Simulation summary

| compound | space group | system | method | remark | binding energy (BE) of one additional H atom [eV] | ΔV on adding one H atom [Å3] | difference in total cell magnetic moment (with minus without one interstitial H atom) [μB] |
|---|---|---|---|---|---|---|---|
| ReB₃ | P6̄m2 | H interstitial (Hᵢ) | r2SCAN | - | -1.70 | 3.0 | 0.00 |
| Pr₂LiSbO₆ | P2₁/c | H interstitial (Hᵢ) | r2SCAN | 4f moments left out | -1.86 | 14.2 | 1 |